First-principles data

Formula; Space group; Case; Theory; Result; lab value
GaAs; -; (001) in-plane biaxial strain of -3%; DFT-LDA; lowest optical phonon frequency at Γ (imaginary shown as negative) 278.2 1/cm; -
orthorhombic HgCd4Se2Te3; Imm2; -; PET-OMAD-S (machine-learned potential); lowest optical phonon frequency at Γ (imaginary shown as negative) 20.97 1/cm; -
cubic CaCsH3; Pm-3m; -; r²SCAN+D4; "lowest optical phonon frequency at Γ (imaginary shown as negative) 117.5 1/cm; direction-averaged optical dielectric constant 3.239; directionally averaged long-wavelength refractive index 1.800; Δn (ne − no) 0.000"; -
tetragonal Cd2SnS3; I4/mmm; -; PET-OMAD-S (machine-learned potential); lowest optical phonon frequency at Γ (imaginary shown as negative) 45.32 1/cm; -
rutile TiO2; P42/mnm; -; DFT-LDA; "lowest optical phonon frequency at Γ (imaginary shown as negative) 110.5 1/cm; direction-averaged optical dielectric constant 8.029; directionally averaged long-wavelength refractive index 2.833"; electronic permittivity = 7.37 (rutile, weighted mean over directions), refractive index = 2.903 (rutile, at 589 nm, higher of two principal indices)
rhombohedral GaScO3; R32; -; r2SCAN meta-GGA; lowest optical phonon frequency at Γ (imaginary shown as negative) 174.7 1/cm; -
Mg2SnSiAs4; I-4; -; SevenNet-0 (machine-learned potential); lowest optical phonon frequency at Γ (imaginary shown as negative) 62.38 1/cm; -
tetragonal TiHfSr2O6; I4/m; -; DFT (PBE); lowest optical phonon frequency at Γ (imaginary shown as negative) -35.89 1/cm; -
tetragonal AuSrSi3; I4mm; +2.25% biaxial strain parallel to (001), zero out-of-plane strain; PET-OMAD-S (machine-learned potential); lowest optical phonon frequency at Γ (imaginary shown as negative) 90.25 1/cm; -
orthorhombic AlGaB2P4; Pmm2; -; rVV10; lowest optical phonon frequency at Γ (imaginary shown as negative) -128.6 1/cm; -
BN; -; sheet; PET-OMAD-S+D3(BJ) (machine-learned potential); lowest optical phonon frequency at Γ (imaginary shown as negative) 763.3 1/cm; -
monoclinic SbGa4As5; Cm; -; GFN1-xTB (tight binding); lowest optical phonon frequency at Γ (imaginary shown as negative) 29.61 1/cm; -
Al5GaP6; P31m; -0.8% biaxial strain in the (0001) plane; r²SCAN+D3(BJ)-ATM; lowest optical phonon frequency at Γ (imaginary shown as negative) 101.9 1/cm; -
orthorhombic Sn2CuAg5; Pmm2; -; PET-OMAD-S (machine-learned potential); lowest optical phonon frequency at Γ (imaginary shown as negative) 21.54 1/cm; -
rhombohedral CdI2; R-3m; -; rVV10; lowest optical phonon frequency at Γ (imaginary shown as negative) 18.02 1/cm; -
SnZrS4; -; nanosheet, uniaxial strain εyy = +2.4%, y in-plane and ⊥ shortest lattice vector; DFT (PBEsol); lowest optical phonon frequency at Γ (imaginary shown as negative) 26.71 1/cm; -
rhombohedral ZrSi5N8; R-3m; -; DFT (PBEsol); "lowest optical phonon frequency at Γ (imaginary shown as negative) 95.77 1/cm; direction-averaged optical dielectric constant 6.540; directionally averaged long-wavelength refractive index 2.557"; -
ZrTiCl8; P2; -; PBE+D3(BJ); "lowest optical phonon frequency at Γ (imaginary shown as negative) 45.10 1/cm; direction-averaged optical dielectric constant 3.649; directionally averaged long-wavelength refractive index 1.910"; -
CrTeMo2O12; I4mm; -; PET-OMAD-S (machine-learned potential); lowest optical phonon frequency at Γ (imaginary shown as negative) -328.7 1/cm; -
tetragonal NiRuSi2; P4/mmm; under an applied pressure of 1.5 GPa; r2SCAN meta-GGA; lowest optical phonon frequency at Γ (imaginary shown as negative) 126.4 1/cm; -
β-SbO2; C2/c; +3% uniaxial strain along [100]; DFT (PBEsol); lowest optical phonon frequency at Γ (imaginary shown as negative) 76.32 1/cm; -
tetragonal ZnSn4Se5; I4/mmm; -; PET-OMAD-S (machine-learned potential); lowest optical phonon frequency at Γ (imaginary shown as negative) -102.3 1/cm; -
Li2BaTa2O7; I4/mmm; on the lattice of Li2SrTa2O7; DFT (PBEsol); "lowest optical phonon frequency at Γ (imaginary shown as negative) 79.57 1/cm; direction-averaged optical dielectric constant 4.846; directionally averaged long-wavelength refractive index 2.201; Δn (ne − no) -0.121"; -
Mg2Zn4S3Se3; P3m1; -; PET-MAD-S 1.6 (machine-learned potential); lowest optical phonon frequency at Γ (imaginary shown as negative) 33.33 1/cm; -
CdSiCl6; -; nanosheet; MACE-MPA-0 (machine-learned potential); lowest optical phonon frequency at Γ (imaginary shown as negative) 55.87 1/cm; -
tetragonal ScLaCuO4; I4mm; -; CHGNet 0.3.0 (machine-learned potential); lowest optical phonon frequency at Γ (imaginary shown as negative) -211.1 1/cm; -
orthorhombic ZrHf3; Pmm2; (010) in-plane biaxial strain of +2.4%; PET-OMat-S (machine-learned potential); lowest optical phonon frequency at Γ (imaginary shown as negative) 66.10 1/cm; -
trigonal AlGa2P2N; P3m1; -; DFT (PBE); lowest optical phonon frequency at Γ (imaginary shown as negative) 74.44 1/cm; -
wurtzite AlN; P63mc; -1.6% biaxial strain in the (0001) plane; AM05; lowest optical phonon frequency at Γ (imaginary shown as negative) 225.8 1/cm; -
orthorhombic TeMoSe6; Pmm2; -; DFT (PBE); lowest optical phonon frequency at Γ (imaginary shown as negative) -109.0 1/cm; -
GaS; -; nanosheet, under an in-plane biaxial strain of +4.8%; r2SCAN meta-GGA; lowest optical phonon frequency at Γ (imaginary shown as negative) 71.83 1/cm; -
Ga-I; -; uniaxial [010] strain of +2%, laterally clamped; DFT (PBEsol); lowest optical phonon frequency at Γ (imaginary shown as negative) 67.48 1/cm; -